Computed values

Q: What does B2GP-PLYP-D3(BJ)//ωB97X-D3(BJ) give for the HfF2(NH2) + F⁻ channel of DEA to gaseous HfF3(NH2) (remark: not checked against measurements)?
A: The Eth (thermochemical, 0 K) is 3.55 eV.

Q: What does B2GP-PLYP-D3(BJ)//ωB97X-D3(BJ) give for the HfCl3⁺ + H + 2e⁻ channel in electron ionization of gaseous HfHCl3 (remark: not checked against measurements)?
A: The Eth (thermochemical, 0 K) is 10.94 eV.

Q: What does ωB97M-V//ωB97X-D3(BJ) give for the gas-phase dissociative electron attachment e⁻ + Nb(SiH3)Cl4 → NbCl4⁻ + SiH3 (remark: not checked against measurements)?
A: The Eth (thermochemical, 0 K) is -1.33 eV.

Task: estimate the r2SCAN-D4//ωB97X-D3(BJ) result for the gas-phase dissociative ionization e⁻ + Ti(MeCp)F3 → Ti(MeCp)F2⁺ + F + 2 e⁻ (remark: not checked against measurements).
Answer: Eth (thermochemical, 0 K) 13.00 eV

Task: estimate the ωB97M-V//ωB97X-D3(BJ) result for the gas-phase dissociative ionization e⁻ + Si(OEt)2 → Si(OEt)⁺ + OEt + 2 e⁻ (remark: not checked against measurements; a structure keeps a stray imaginary mode).
Answer: Eth (thermochemical, 0 K) 10.68 eV

Q: What does PBE0-D3(BJ)//ωB97X-D3(BJ) give for H atom elimination from BH2I upon gas-phase electron capture to leave the BHI⁻ anion (remark: not checked against measurements)?
A: The Eth (thermochemical, 0 K) is 3.24 eV.

Q: What does PBE0-D3(BJ)//ωB97X-D3(BJ) give for the gas-phase dissociative ionization e⁻ + TeS → Te⁺ + S + 2 e⁻ (remark: not checked against measurements)?
A: The Eth (thermochemical, 0 K) is 12.40 eV.

Task: estimate the CCSD(T)//ωB97X-D3(BJ) result for the gas-phase electron-impact dissociative ionization AlFI2 + e⁻ → F⁺ + AlI2 + 2e⁻ (remark: not checked against measurements).
Answer: Eth (thermochemical, 0 K) 23.84 eV